Computed values

Crystal & Space group & System & Functional & Theoretical widest gap near the Fermi level [eV] & Theoretical gap between filled and empty levels [eV] \\
\hline
Mg2Cd2S3Se & Cmmm & neutral O interstitial, under -1% of biaxial strain in the (010) plane ({001} on the underlying tetragonal axes), 32-atom cell & DFT (PBE) & 0.824 & 0.824 \\